First-principles data

When MnCsPO3F3 (No. 20) is calculated with r²SCAN+U shifted to the HSE06 gap, the optical absorption edge at 1 μm⁻¹ (direct transitions only) is 3.17 eV, the theoretical absorption onset energy minus bandgap is 0.00 eV, the optical absorption edge at 10 μm⁻¹ (direct transitions only) is 4.15 eV, the 589 nm absorption coefficient due to k-conserving transitions is 0.00 per μm and the theoretical maximum power conversion efficiency of a 0.5 μm thick solar cell from direct absorption is 1.8 %. We ran r²SCAN on Hf4IrAg (P4/mmm) (remark: metallic, and in good metals electrons carry most of the heat) and found that its B/G ratio is 2.41, its longitudinal acoustic velocity is 3.94 km/s, its transverse sound velocity is 2.03 km/s, its mean sound velocity vm is 2.28 km/s, its ΘD is 251 K and its minimum lattice thermal conductivity is 0.61 W m⁻¹ K⁻¹. When Fe4O5F3 (No. 7) is calculated with r²SCAN+U, the effective electron mass in the c direction is 7.9 mₑ and the electron effective mass me* along the b direction is 8.5 mₑ. When HfNi2Ga5 (I4/mmm) is calculated with r²SCAN, the nearest-neighbour Ni–Ga distance is 2.39 angstrom and the nearest-neighbour Hf–Ga distance is 2.80 angstrom. When Mn2VTa (No. 123) is calculated with r²SCAN, the modulus of rigidity is 125 GPa, the Young's modulus is 322 GPa, the Poisson ratio (ν) is 0.29, the density ρ is 11 g/cm^3, the bulk modulus is 253 GPa and the universal elastic anisotropy (AU) is 0.62. When Sr2V3O9H (No. 11) is calculated with r²SCAN+U, the B/G ratio is 2.22, the longitudinal acoustic velocity is 5.91 km/s, the transverse sound velocity is 3.14 km/s, the mean sound velocity vm is 3.50 km/s, the ΘD is 448 K and the minimum lattice thermal conductivity is 1.2 W m⁻¹ K⁻¹. When V3Pd2TeS6 (No. 189) is calculated with r²SCAN, the Re εr at 633 nm wavelength is 11 and the imaginary part of the dielectric function at 633 nm is 17. We ran r²SCAN on Co3Mg2P (No. 194) and found that its mean net atomic charge of Mg from Bader analysis is 1.60 e, its mean net atomic charge of Co from Bader analysis is -0.66 e and its mean net atomic charge of P from Bader analysis is -1.24 e. We ran r²SCAN on AlZr2Mg (No. 123) and found that its formation energy per atom is -0.21 eV/atom. When C5H9DyN2O8 (No. 20) is calculated with r²SCAN+rVV10, the energy separation between the two highest valence bands is 0.01 eV. We ran r²SCAN on SrPdIrO6 (P-31c) and found that its mean net atomic charge of Sr from Bader analysis is 1.71 e, its mean net atomic charge of Pd from Bader analysis is 1.54 e, its mean net atomic charge of Ir from Bader analysis is 2.26 e and its mean net atomic charge of O from Bader analysis is -0.92 e. When Li5NaCl6 (No. 12) is calculated with r²SCAN, the effective mass of holes in the [101] direction is 1.9 mₑ, the effective mass of holes in the [10−1] direction is 2.1 mₑ and the effective hole mass parallel to b is 2.3 mₑ. We ran r²SCAN shifted to the HSE06 gap on Mg2Ag3P5O16 (No. 13) and found that its long-wavelength refractive index is 1.63, its ion-clamped dielectric constant is 2.66, its n(589 nm) is 1.64, its zero-frequency electronic birefringence Δn(0) is 0.024, its 589 nm birefringence is 0.025 and its νd is 67. When TlMn2In2Cl7 (C2/m) is calculated with r²SCAN+U+rVV10, the net spin moment is 0.00 μB/atom. When In4Ti5 (No. 139) is calculated with r²SCAN, the Ti 3d electron count per atom (filled states) is 2.9, the Ti 3d-band center vs. EF (occupied states) is -1.22 eV, the In 5s electron count per atom (filled states) is 1.1, the In 5s-band center vs. EF (occupied states) is -6.02 eV, the In 5p electron count per atom (filled states) is 2.4 and the In 5p-band center vs. EF (occupied states) is -3.20 eV. When Y6PdZn (I4/mmm) is calculated with r²SCAN, the Zn quadrupolar coupling magnitude is 5.14 MHz and the highest-frequency Zn NQR line is 1.54 MHz.